Calculated properties

r2SCAN+rVV10 run on KNi2P2 (space group C2/m) finished: theoretical energy gap = 0.00 eV
HSE06 run on Na5KO3 (space group P3m1, no. 156) finished: theoretical minimum direct band gap = 2.64 eV, D_calc = 2.38 g/cm3, E_compound − E_competing phases = 32 meV atom⁻¹
r2SCAN linear response run on ZnMnBaP2 (space group P4_2/mmc, no. 131) finished: energy width of the spin-wave dispersion from a linear-response (LR) calculation = 105 meV, Curie-Weiss temperature from linear response = -813 K, spin-wave speed c from linear-response exchange parameters = 38.7 km/s
r²SCAN run on CoBa4O5 (space group Cmcm, no. 63) finished: magnetization M = 0.00 μB/atom
HSE06 run on VYNaO4 (space group P-42_1m, no. 113) finished: heat of formation = -2.89 eV/atom
r²SCAN run on Rb2Cd2O3 (space group P21/c) finished: theoretical minimum direct band gap = 1.09 eV
r²SCAN run on Zn6Co11Lu2 (space group R-3m, no. 166) finished: D_calc = 9.09 g/cm3, E_compound − E_competing phases = 57 meV atom⁻¹, crystal binding energy relative to isolated atoms = 3.76 eV/atom, DOS at the Fermi level = 0.66 per eV per atom
PET-OMat, harmonic (on a structure that the potential relaxed and DFT didn't) run on PdCu2LaBa2O7 (space group Pmmm, no. 47), element: Cu finished: lowest Γ-point optical phonon frequency from a machine-learned potential (negative if imaginary) = -40 cm^-1, highest Γ-point phonon frequency without LO-TO splitting (machine-learning potential) = 578 cm^-1, MLIP-predicted frequency of the softest cell-doubling mode (negative for an unstable mode) = -139 cm^-1, largest imaginary phonon frequency from a machine-learning potential (given as negative, 0 if none) = -139 cm^-1, MLIP maximum phonon frequency = 594 cm^-1